First-principles data

| Crystal | Symmetry | Case | Theory | Energy released upon reaction with solid Ni [eV per Ni atom] | Mass of Ni taken up in step 1 relative to initial sample mass [%] | Energy given off on taking up solid Pd [eV per Pd atom] | Mass of Pd taken up in step 1 relative to initial sample mass [%] | Energy given off on taking up solid Rh [eV per Rh atom] | Mass of Rh taken up in step 1 relative to initial sample mass [%] |
|---|---|---|---|---|---|---|---|---|---|
| orthorhombic Sr₂PtGe | Amm2 | species: Ag Cu Ir Ni Pd Rh Zn | r²SCAN+rVV10 | 0.07 | 8.8 | 0.88 | 19.2 | 0.73 | 23.2 |